{"compound": "Sr9Sn3O2", "space_group": "P-3m1", "method": "r2SCAN meta-GGA", "density [g/cm³]": 4.57, "energy above competing phases [meV/atom]": 49, "cohesive energy [eV/atom]": 3.58}
{"compound": "YCuW2O8", "space_group": "P2/c", "method": "r2SCAN meta-GGA", "density [g/cm³]": 7.35, "energy above competing phases [meV/atom]": 16, "cohesive energy [eV/atom]": 6.35}
{"compound": "Bi3Te4", "space_group": "R-3m", "method": "rev-vdW-DF2", "density [g/cm³]": 7.82, "energy above competing phases [meV/atom]": 49, "states at Fermi level [per eV per atom]": 0.49}
{"compound": "CuAs2O6", "space_group": "C2/m", "method": "r2SCAN+U+rVV10", "density [g/cm³]": 5.83, "energy above competing phases [meV/atom]": -39}
{"compound": "Zr3InN", "space_group": "Cmcm", "method": "r2SCAN+rVV10", "density [g/cm³]": 7.28, "energy above competing phases [meV/atom]": -52, "cohesive energy [eV/atom]": 6.17, "states at Fermi level [per eV per atom]": 0.49}
{"compound": "KSnO(AsO4)", "space_group": "Pna2_1", "method": "r2SCAN meta-GGA", "density [g/cm³]": 4.18, "energy above competing phases [meV/atom]": -14, "cohesive energy [eV/atom]": 4.43}
{"compound": "hexagonal Mn3Sn", "space_group": "P6_3/mmc", "method": "r2SCAN meta-GGA", "density [g/cm³]": 7.13, "energy above competing phases [meV/atom]": 17, "cohesive energy [eV/atom]": 3.28, "states at Fermi level [per eV per atom]": 0.73}
{"compound": "In3VO6", "space_group": "R-3", "method": "r2SCAN meta-GGA", "density [g/cm³]": 6.59, "energy above competing phases [meV/atom]": 38, "cohesive energy [eV/atom]": 4.90}